First-principles data

At the PBEsol level, hexagonal Zr3Ru3As2P in No. 189 shows a logarithmically averaged phonon energy ħω_log of 14.4 meV, a λ_L (clean limit) of 90 nm, a coherence length ξ of the defect-free superconductor of 18 nm, a Fermi-surface variation of the superconducting energy gap Δ of 31 %, an electron–phonon coupling constant times mean square phonon energy of 317 meV² and a depairing critical current density in the clean limit of 70 MA/cm².
According to r²SCAN+rVV10, rhombohedral scandium aluminum nitride ScAl2N3 in No. 160 has a cell volume per atom of 11.0 Å3/atom.
At the r2SCAN level, tetragonal Fe2RuIr intermetallic in No. 139 shows a net magnetization of 0.00 μB/atom.
According to r2SCAN, tetragonal barium aluminum silicide BaAl2Si2 in No. 139 has a net magnetization of 0.00 μB/atom.
At the r2SCAN level, orthorhombic PbBi2O3(TeO3) in No. 36 shows a computed lowest direct bandgap of 2.89 eV.
According to Boltzmann equation in r²SCAN, with Lu's mass set to 45, LuAl(BO3)2 in R-3 (temperature: 300, grain: 20, mass of: Lu, mass: 45.0) has a mean phonon thermal conductivity κ_ph for 20 nm grains at 300 K from the Boltzmann transport equation with r2SCAN force constants and an altered mass for one atomic species of 6.85 W/mK.
According to PBEsol, orthorhombic barium lead gold oxide BaPb2AuO6 in No. 65 (wavelength: 633, thickness: 200) has a CIELAB yellow-blue coordinate b* of 0.00, a chroma C* of 1, an integrated solar absorptance A_sol of an optically flat surface of 74 %, a daylight transmittance at a film thickness of 200 nm of 2 %, a hyperbolic bandwidth of 0.54 eV and a difference in %R between polarizations (λ = 633 nm) of 17 points.
According to r2SCAN, cubic perovskite SrVO3 has a net magnetization of 0.20 μB/atom.
At the r²SCAN+rVV10 level, orthorhombic ordered LaGe2.5Si0.5 in No. 38 shows a net magnetization of 0.00 μB/atom.
According to r²SCAN+rVV10, monoclinic Be(BF4)F in No. 9 has a net magnetization of 0.00 μB/atom.
According to G₀W₀@r²SCAN, rhombohedral ordered Ga0.5Al0.5As in No. 160 has a smallest direct energy gap from single-shot GW with r²SCAN orbitals and eigenvalues of 2.07 eV and a minimum direct gap minus fundamental gap from G0W0 on top of r2SCAN of 0.00 eV.
At the HSE06 level, orthorhombic PtGeSe in No. 29 shows a computed bandgap of 0.86 eV.